First-principles data

With HSEsol, we obtain for ScGe2SbSe5 (No. 156) a calculated band gap of 0.94 eV.
Calculations on a Zn_In center in InBP2 (No. 115) (1 out of 8) with PBE+D3 yield a substitution energy of -0.76 eV.
Calculations on a neutral V_Ti center in TiPtGe (No. 160) ((111) biaxial strain ε = -0.5%, 24-atom cell, relative to the pure elements) with PBE (remark: doubtful: it includes the strain energy of another functional's geometry) yield an E_f of 3.85 eV.
Calculations on PbSi2Ge3 (No. 119) with PET-OMAD-S (machine-learned potential) yield a formation energy per atom of 0.16 eV/atom.
With LDA, we obtain for the (11-20) surface of melonite (nickel ditelluride) (9.6 Å thin film) (remark: doubtful: it includes the strain energy of another functional's geometry) a γ_surf of 0.83 J/m2.
With PET-MAD-S 1.6 (machine-learned potential), we obtain for the (010) W2Si3Ge surface (No. 38) (4.6 Å thin film) a γ_surf of 2.08 J/m2.
Calculations on AlGa2As3 (No. 119) with PET-MAD-S 1.6 (machine-learned potential) yield a volume of 22.9 A^3/atom.
With PBEsol, we obtain for Al2InGa3AsN5 (P3) an average electron effective mass of 0.16 m_0.
Calculations on Ru2RhPt (No. 25) with PBE (remark: doubtful: it includes the strain energy of another functional's geometry) yield a formation energy per atom of 0.08 eV/atom.
Calculations on WMoSi4 (No. 65) with PET-MAD-S 1.6 (machine-learned potential) yield a formation energy per atom of -0.39 eV/atom.
With revPBE, we obtain for HfTe2 (hafnium(IV) telluride) (No. 164) a calculated band gap of 0.00 eV.
Calculations on a C_N center (next to 3 Al and 1 Ta) in Al3Ta3N8 (No. 166) (1 out of 16) with SevenNet-l3i5 (machine-learned potential) yield a substitution energy of 3.83 eV.
Calculations on a Co_Li center in LiH (lithium hydride) (No. 225) (1 out of 27) with r²SCAN yield a substitution energy of 1.02 eV.
Calculations on a freestanding sheet of BiSb3O4Br4 with WC (remark: doubtful) yield an E_vac − E_CBM of 4.97 eV.
Calculations on a freestanding sheet of InGaSSe (No. 156) (thickness of 2 layers) with HSE06@PBE yield a calculated direct gap Eg,dir of 1.952 eV.
With PET-OMAD-S+D3(BJ) (machine-learned potential), we obtain for Sn3S4Se2 (No. 8) a bulk modulus B0 of 43 GPa.